Simulation summary

Q: What does r²SCAN give for a (100)-oriented surface of InScY<sub>2</sub>N<sub>4</sub> (I-4m2) (4.8 Å film)?
A: The E<sub>surf</sub> is 1.0 J/m^2.

Q: What does PET-OMat-S (machine-learned potential) give for a (110)-oriented surface of beta-NiH (10.5 Å film)?
A: The E<sub>surf</sub> is 1.5 J/m^2.

Q: What does GGA-PBE give for a (11-20)-oriented surface of LN-type SnZnO<sub>3</sub> (10.7 Å film)?
A: The E<sub>vac</sub> − E<sub>VBM</sub> is 7.0 eV.

Task: estimate the rev-vdW-DF2 result for Lu substituting for Hf in 1T-HfTe2 (P-3m1) (11.1% Lu).
Answer: density of states within about 0.4 eV of the Fermi energy 0.194 states/eV per atom